We ran r²SCAN+rVV10 on the removal of one surface atom as SiF(g) on Si(111) surface with every top-layer Si capped by one OH, after 5.2 OH per nm² are exchanged for F (surface area of 1.15 nm² per cell) (remark: not checked against measurements; an upper bound) and found that its energy of removal at the most favourable site found, using surface ligands where any are needed is 6.12 eV.
When a single Zr adatom on one-layer MoTe2 is calculated with r²SCAN+rVV10, the nearest-neighbour distance to Te at the preferred adsorption site is 2.78 Å, the zad − z_top(clean) at the lowest-energy site is 1.79 Å, the net Bader charge at the lowest-energy adsorption site is 0.92 e and the absolute Hirshfeld spin moment of the adatom at its most stable site is 2.06 Bohr magnetons.
When diffusion of the Ru self-interstitial along the coincidence interface of RuAl(110) with Ti-terminated TiN(111) (13:21 surface unit cells, twist angle 11.3°, in-plane strain in TiN of 1.7% and -1.2%) is calculated with DFT (PBEsol) (remark: the same calculation in r2SCAN missed its lab check; an idealized interface), the defect segregation energy, E_seg, from the RuAl bulk to the boundary (negative for attraction) is -2.03 eV.
When a shorted FeCAP made of (001)-oriented Pca21 Hf0.5Zr0.5O2 and (111)-oriented, titanium-terminated TiN electrodes (8 cation planes thick, ordered alloy, rock-salt TiN strained to fit the film, abrupt single-domain model, polarization counted from cubic fluorite, with Zr in place of all the outermost cations at its top interface, polarized toward the top interface) is calculated with r²SCAN+rVV10 (remark: not checked against measurements; electrons in the film probably pin an interface's barrier; the reference film became distorted at an interface), the electron barrier shift ΔΦe at the upper interface (nonstoichiometric minus stoichiometric) is -0.05 eV.